Calculated properties

LiCd$_{2}$InSe$_{4}$ (I$\bar{4}$2m, tetragonal); HSE06; density 4.969 g/cm³; mean distance to the nearest neighbour 2.594 Å; lattice constant a 6.078 Å; lattice constant c 11.99 Å; mean distance from Se to its 4 nearest neighbours 2.620 Å
Zr$_{2}$TiPdSi$_{4}$ (Pm, monoclinic); PBEsol; density 5.887 g/cm³; mean distance to the nearest neighbour 2.525 Å; lattice constant a 5.163 Å; lattice constant b 3.761 Å; lattice constant c 6.531 Å; β of the conventional cell 92.90 °
Cs$_{2}$AuBr (R$\bar{3}$m, rhombohedral); HSE06; density 4.432 g/cm³; mean distance to the nearest neighbour 3.692 Å; lattice constant a 5.228 Å; lattice constant c 25.77 Å; mean distance from the Br site to its 6 nearest neighbours 3.680 Å
Zn$_{2}$Si (R$\bar{3}$m, rhombohedral); r2SCAN; density 5.444 g/cm³; mean distance to the nearest neighbour 2.549 Å; lattice constant a 4.509 Å; lattice constant c 16.51 Å; mean distance from the Zn site to its first shell of neighbours 2.958 Å
ordered Cd$_{0.5}$Hg$_{0.25}$Zn$_{0.25}$S$_{0.75}$Se$_{0.25}$ (Pm, monoclinic); HSE06; density 5.544 g/cm³; mean distance to the nearest neighbour 2.474 Å; lattice constant a 6.738 Å; lattice constant b 4.113 Å; lattice constant c 7.198 Å; β of the conventional cell 90.34 °
Si2GeSSe5 (P3m1); r2SCAN+rVV10; density 4.751 g/cm³; mean distance to the nearest neighbour 2.465 Å; lattice constant a 3.491 Å; lattice constant c 18.40 Å; mean distance from the Si site to its 6 nearest neighbours 2.466 Å
Rb2CdZrO4 (I-4); r2SCAN; density 4.558 g/cm³; mean distance to the nearest neighbour 2.226 Å; lattice constant a 6.195 Å; lattice constant c 8.326 Å; mean distance from the Rb site to its 4 nearest neighbours 2.883 Å
BaCuSn (P$\bar{6}$m2, hexagonal); r2SCAN; density 5.860 g/cm³; mean distance to the nearest neighbour 2.953 Å; lattice constant a 4.498 Å; lattice constant c 5.169 Å; mean distance from the Cu site to its 3 nearest neighbours 2.597 Å
Ti$_{2}$VC$_{2}$N (C2/m, monoclinic); r2SCAN; density 5.376 g/cm³; mean distance to the nearest neighbour 2.106 Å; mean distance from Ti to its 6 nearest neighbours 2.124 Å; mean distance from V to its 6 nearest neighbours 2.107 Å
Nb$_{4}$Co$_{3}$Ir$_{5}$ (P2/m, monoclinic); PBEsol; density 14.48 g/cm³; mean distance to the nearest neighbour 2.556 Å; lattice constant a 4.845 Å; lattice constant b 5.129 Å; lattice constant c 6.970 Å; β of the conventional cell 91.65 °
TiO$_{2}$ (titania) (C2/m, monoclinic); HSE06; density 3.808 g/cm³; mean distance to the nearest neighbour 1.902 Å; lattice constant a 5.573 Å; lattice constant b 8.252 Å; lattice constant c 5.217 Å; β of the conventional cell 119.5 °; vs measured: TiO2 (phase not stated): density = 4.26 g/cm³
HfMo5 (P4/mmm); PBEsol; density 11.34 g/cm³; mean distance to the nearest neighbour 2.725 Å; lattice constant a 3.160 Å; lattice constant c 9.657 Å; mean distance from the Hf site to its 12 nearest neighbours 2.945 Å
TiSHI (R3m, rhombohedral); HSE06+D3; density 5.052 g/cm³; mean distance to the nearest neighbour 2.290 Å; lattice constant a 3.426 Å; lattice constant c 20.16 Å; mean distance from the S site to its 6 nearest neighbours 2.496 Å
YIn4N5 (I-4m2); r2SCAN; density 6.370 g/cm³; mean distance to the nearest neighbour 2.181 Å; lattice constant a 3.587 Å; lattice constant c 25.04 Å; mean distance from the Y site to its 4 nearest neighbours 2.239 Å
LuAlSi$_{2}$ (P$\bar{3}$m1, trigonal); r2SCAN; density 5.738 g/cm³; mean distance to the nearest neighbour 2.549 Å; lattice constant a 4.078 Å; lattice constant c 10.37 Å; mean distance from the Lu site to its 12 nearest neighbours 3.068 Å
Hf$_{2}$RhCu (P4/mmm, tetragonal); r2SCAN; density 12.81 g/cm³; mean distance to the nearest neighbour 2.799 Å; lattice constant a 3.227 Å; lattice constant c 6.512 Å; mean distance from the Cu site to its 14 nearest neighbours 2.984 Å